Calculated properties

NiSi (Pmmn) (r2SCAN structure, axes a < b < c) was studied in r2SCAN, where its specific Sharvin conductance, (001) plane equals 0.600 ×10¹⁵ S/m², its specific Sharvin conductance, (100) plane equals 0.513 ×10¹⁵ S/m², its specific Sharvin conductance, (010) plane equals 0.489 ×10¹⁵ S/m², its specific Sharvin conductance, (110) plane equals 0.505 ×10¹⁵ S/m², its specific Sharvin conductance, (101) plane equals 0.575 ×10¹⁵ S/m² and its specific Sharvin conductance, (011) plane equals 0.553 ×10¹⁵ S/m².

Within PBEsol, SnNi₂Mg (Fm3̄m) (r2SCAN lattice parameters and atomic positions) is found to have a specific Sharvin conductance, (001) plane of 0.911 ×10¹⁵ S/m², a specific Sharvin conductance, (110) plane of 0.916 ×10¹⁵ S/m² and a specific Sharvin conductance, (111) plane of 0.935 ×10¹⁵ S/m².

Within HSE06, ScCo2Si2 (I4/mmm) (remark: not checked against measurements; this method has a lower state, which isn't used) is found to have a specific Sharvin conductance, (001) plane of 0.647 ×10¹⁵ S/m², a specific Sharvin conductance, (100) plane of 0.429 ×10¹⁵ S/m², a specific Sharvin conductance, (110) plane of 0.412 ×10¹⁵ S/m², a specific Sharvin conductance, (101) plane of 0.462 ×10¹⁵ S/m², a specific Sharvin conductance, (111) plane of 0.436 ×10¹⁵ S/m² and a mean ballistic G/A, averaged over all planes of 0.504 ×10¹⁵ S/m².

OsYB₄ (Pbam) (r2SCAN cell and atomic positions, with b > a > c) was studied in LAK, where its specific Sharvin conductance, (001) plane equals 0.213 ×10¹⁵ S/m², its specific Sharvin conductance, (100) plane equals 0.268 ×10¹⁵ S/m², its specific Sharvin conductance, (010) plane equals 0.247 ×10¹⁵ S/m², its specific Sharvin conductance, (110) plane equals 0.266 ×10¹⁵ S/m², its specific Sharvin conductance, (101) plane equals 0.237 ×10¹⁵ S/m² and its specific Sharvin conductance, (011) plane equals 0.221 ×10¹⁵ S/m².

Within r2SCAN with spin–orbit coupling, YPt2In (P63/mmc) (r2SCAN structure) is found to have a specific Sharvin conductance, (0001) plane of 0.393 ×10¹⁵ S/m², a specific Sharvin conductance, (101̄0) plane of 0.548 ×10¹⁵ S/m², a specific Sharvin conductance, (112̄0) plane of 0.546 ×10¹⁵ S/m² and a specific Sharvin conductance, (101̄1) plane of 0.537 ×10¹⁵ S/m².

V₂CAs MAX phase (r2SCAN lattice parameters and atomic positions) was studied in r2SCAN with spin–orbit coupling, where its specific Sharvin conductance, (0001) plane equals 0.751 ×10¹⁵ S/m², its specific Sharvin conductance, (101̄0) plane equals 0.592 ×10¹⁵ S/m², its specific Sharvin conductance, (112̄0) plane equals 0.591 ×10¹⁵ S/m² and its specific Sharvin conductance, (101̄1) plane equals 0.600 ×10¹⁵ S/m².

FeB-type titanium monoboride was studied in PBEsol (remark: not checked against measurements), where its specific Sharvin conductance, (111) plane equals 0.864 ×10¹⁵ S/m² and its mean ballistic G/A, averaged over all planes equals 0.727 ×10¹⁵ S/m².

tetragonal pentatungsten trisilicide (r2SCAN lattice parameters and atomic positions) was studied in LAK, where its specific Sharvin conductance, (001) plane equals 0.424 ×10¹⁵ S/m², its specific Sharvin conductance, (100) plane equals 0.488 ×10¹⁵ S/m², its specific Sharvin conductance, (110) plane equals 0.467 ×10¹⁵ S/m², its specific Sharvin conductance, (101) plane equals 0.453 ×10¹⁵ S/m² and its specific Sharvin conductance, (111) plane equals 0.462 ×10¹⁵ S/m².

NiNbB₂ (Pnma) (r2SCAN-optimized geometry with lattice parameters b < a < c) was studied in HSE06, where its specific Sharvin conductance, (111) plane equals 0.333 ×10¹⁵ S/m².

Within TASK, Ru₂Si (Pnma) (remark: not checked against measurements) is found to have a specific Sharvin conductance, (111) plane of 0.641 ×10¹⁵ S/m² and a mean ballistic G/A, averaged over all planes of 0.611 ×10¹⁵ S/m².

Within PBEsol, SrPdIn4 (Cmcm) (r2SCAN structure, axes a < c < b) is found to have a specific Sharvin conductance, (111) plane of 0.498 ×10¹⁵ S/m².

Within r2SCAN with spin–orbit coupling, GaNi₂Lu₆ (Immm) (r2SCAN-relaxed structure, a < b < c) is found to have a specific Sharvin conductance, (001) plane of 0.163 ×10¹⁵ S/m², a specific Sharvin conductance, (100) plane of 0.248 ×10¹⁵ S/m², a specific Sharvin conductance, (010) plane of 0.201 ×10¹⁵ S/m², a specific Sharvin conductance, (110) plane of 0.225 ×10¹⁵ S/m², a specific Sharvin conductance, (101) plane of 0.215 ×10¹⁵ S/m² and a specific Sharvin conductance, (011) plane of 0.186 ×10¹⁵ S/m².

Within PBEsol, LaRhIn (P-62m) (r2SCAN structure) is found to have a specific Sharvin conductance, (0001) plane of 0.522 ×10¹⁵ S/m², a specific Sharvin conductance, (101̄0) plane of 0.360 ×10¹⁵ S/m², a specific Sharvin conductance, (112̄0) plane of 0.363 ×10¹⁵ S/m² and a specific Sharvin conductance, (101̄1) plane of 0.510 ×10¹⁵ S/m².

ZnPtSc (Cmcm) (relaxed using the r2SCAN functional, a the shortest axis and b the longest) was studied in LAK, where its specific Sharvin conductance, (111) plane equals 0.610 ×10¹⁵ S/m².

Within r2SCAN with spin–orbit coupling, CdBa (Pm3̄m) (r2SCAN lattice parameters and atomic positions) is found to have a specific Sharvin conductance, (001) plane of 0.436 ×10¹⁵ S/m², a specific Sharvin conductance, (110) plane of 0.470 ×10¹⁵ S/m² and a specific Sharvin conductance, (111) plane of 0.497 ×10¹⁵ S/m².

Within LAK, SnCu₃ (P6₃/mmc) (remark: not checked against measurements) is found to have a specific Sharvin conductance, (0001) plane of 0.712 ×10¹⁵ S/m², a specific Sharvin conductance, (101̄0) plane of 0.746 ×10¹⁵ S/m², a specific Sharvin conductance, (112̄0) plane of 0.767 ×10¹⁵ S/m², a specific Sharvin conductance, (101̄1) plane of 0.774 ×10¹⁵ S/m² and a mean ballistic G/A, averaged over all planes of 0.763 ×10¹⁵ S/m².

Within PBEsol, B2 CuPd (Pm3̄m) (remark: not checked against measurements) is found to have a specific Sharvin conductance, (001) plane of 0.929 ×10¹⁵ S/m², a specific Sharvin conductance, (110) plane of 0.823 ×10¹⁵ S/m², a specific Sharvin conductance, (111) plane of 0.864 ×10¹⁵ S/m² and a mean ballistic G/A, averaged over all planes of 0.868 ×10¹⁵ S/m².

Within PBEsol, TiRuSi (Ima2) (r2SCAN structure, axes c < a < b) is found to have a specific Sharvin conductance, (111) plane of 0.244 ×10¹⁵ S/m².

SrRh6As4 (P-6m2) (r2SCAN structure) was studied in PBEsol, where its specific Sharvin conductance, (0001) plane equals 0.400 ×10¹⁵ S/m², its specific Sharvin conductance, (101̄0) plane equals 0.384 ×10¹⁵ S/m², its specific Sharvin conductance, (112̄0) plane equals 0.395 ×10¹⁵ S/m² and its specific Sharvin conductance, (101̄1) plane equals 0.393 ×10¹⁵ S/m².

Within HSE06, PdAsSe (P2₁3) (r2SCAN lattice parameters and atomic positions) is found to have a specific Sharvin conductance, (001) plane of 0.408 ×10¹⁵ S/m², a specific Sharvin conductance, (110) plane of 0.399 ×10¹⁵ S/m² and a specific Sharvin conductance, (111) plane of 0.409 ×10¹⁵ S/m².

Within LAK, L10 ZnPd (remark: not checked against measurements) is found to have a specific Sharvin conductance, (001) plane of 0.916 ×10¹⁵ S/m², a specific Sharvin conductance, (100) plane of 0.631 ×10¹⁵ S/m², a specific Sharvin conductance, (110) plane of 0.540 ×10¹⁵ S/m², a specific Sharvin conductance, (101) plane of 0.701 ×10¹⁵ S/m², a specific Sharvin conductance, (111) plane of 0.666 ×10¹⁵ S/m² and a mean ballistic G/A, averaged over all planes of 0.688 ×10¹⁵ S/m².

L12 Al3Sc (Pm-3m) was studied in PBEsol (remark: not checked against measurements), where its specific Sharvin conductance, (001) plane equals 0.585 ×10¹⁵ S/m², its specific Sharvin conductance, (110) plane equals 0.577 ×10¹⁵ S/m², its specific Sharvin conductance, (111) plane equals 0.550 ×10¹⁵ S/m² and its mean ballistic G/A, averaged over all planes equals 0.574 ×10¹⁵ S/m².

Heusler InCu₂Sc (r2SCAN lattice parameters and atomic positions) was studied in HSE06, where its specific Sharvin conductance, (001) plane equals 0.482 ×10¹⁵ S/m², its specific Sharvin conductance, (110) plane equals 0.495 ×10¹⁵ S/m² and its specific Sharvin conductance, (111) plane equals 0.528 ×10¹⁵ S/m².

Within LAK, InPtLu (P6̄2m) (r2SCAN lattice parameters and atomic positions) is found to have a specific Sharvin conductance, (0001) plane of 0.641 ×10¹⁵ S/m², a specific Sharvin conductance, (101̄0) plane of 0.371 ×10¹⁵ S/m², a specific Sharvin conductance, (112̄0) plane of 0.379 ×10¹⁵ S/m² and a specific Sharvin conductance, (101̄1) plane of 0.627 ×10¹⁵ S/m².

Within LAK, Zr5Pb3Sn (P63/mcm) (r2SCAN structure) is found to have a specific Sharvin conductance, (0001) plane of 0.415 ×10¹⁵ S/m², a specific Sharvin conductance, (101̄0) plane of 0.253 ×10¹⁵ S/m², a specific Sharvin conductance, (112̄0) plane of 0.254 ×10¹⁵ S/m² and a specific Sharvin conductance, (101̄1) plane of 0.375 ×10¹⁵ S/m².

BaLi₂Si (Pmmn) (relaxed using the r2SCAN functional, a the shortest axis and b the longest) was studied in r2SCAN with spin–orbit coupling (remark: its Fermi surface is small, so slight doping could change this greatly), where its specific Sharvin conductance, (001) plane equals 0.0263 ×10¹⁵ S/m², its specific Sharvin conductance, (100) plane equals 0.0429 ×10¹⁵ S/m², its specific Sharvin conductance, (010) plane equals 0.0251 ×10¹⁵ S/m², its specific Sharvin conductance, (110) plane equals 0.0390 ×10¹⁵ S/m², its specific Sharvin conductance, (101) plane equals 0.0398 ×10¹⁵ S/m² and its specific Sharvin conductance, (011) plane equals 0.0304 ×10¹⁵ S/m².

Within HSE06, OsTiP (P6̄2m) (r2SCAN lattice parameters and atomic positions) is found to have a specific Sharvin conductance, (0001) plane of 0.507 ×10¹⁵ S/m², a specific Sharvin conductance, (101̄0) plane of 0.314 ×10¹⁵ S/m², a specific Sharvin conductance, (112̄0) plane of 0.308 ×10¹⁵ S/m² and a specific Sharvin conductance, (101̄1) plane of 0.465 ×10¹⁵ S/m².

PtSrSi (P2₁3) (r2SCAN lattice parameters and atomic positions) was studied in r2SCAN with spin–orbit coupling, where its specific Sharvin conductance, (001) plane equals 0.164 ×10¹⁵ S/m², its specific Sharvin conductance, (110) plane equals 0.178 ×10¹⁵ S/m² and its specific Sharvin conductance, (111) plane equals 0.186 ×10¹⁵ S/m².

dicopper antimonide (Cu₂Sb) (P4/nmm) was studied in r2SCAN with spin–orbit coupling (remark: not checked against measurements), where its specific Sharvin conductance, (001) plane equals 0.540 ×10¹⁵ S/m², its specific Sharvin conductance, (100) plane equals 0.671 ×10¹⁵ S/m², its specific Sharvin conductance, (110) plane equals 0.658 ×10¹⁵ S/m², its specific Sharvin conductance, (101) plane equals 0.629 ×10¹⁵ S/m², its specific Sharvin conductance, (111) plane equals 0.635 ×10¹⁵ S/m² and its mean ballistic G/A, averaged over all planes equals 0.623 ×10¹⁵ S/m².

Rh5Si3 (Pbam) (r2SCAN structure, axes c < a < b) was studied in HSE06, where its specific Sharvin conductance, (001) plane equals 0.392 ×10¹⁵ S/m², its specific Sharvin conductance, (100) plane equals 0.467 ×10¹⁵ S/m², its specific Sharvin conductance, (010) plane equals 0.322 ×10¹⁵ S/m², its specific Sharvin conductance, (110) plane equals 0.429 ×10¹⁵ S/m², its specific Sharvin conductance, (101) plane equals 0.416 ×10¹⁵ S/m² and its specific Sharvin conductance, (011) plane equals 0.389 ×10¹⁵ S/m².

In₂PtLi (Fm3̄m) (r2SCAN lattice parameters and atomic positions) was studied in r2SCAN with spin–orbit coupling, where its specific Sharvin conductance, (001) plane equals 0.589 ×10¹⁵ S/m², its specific Sharvin conductance, (110) plane equals 0.581 ×10¹⁵ S/m² and its specific Sharvin conductance, (111) plane equals 0.613 ×10¹⁵ S/m².

Within LAK, TiCu3 (Pmmn) (r2SCAN structure, axes a < c < b) is found to have a specific Sharvin conductance, (111) plane of 0.582 ×10¹⁵ S/m².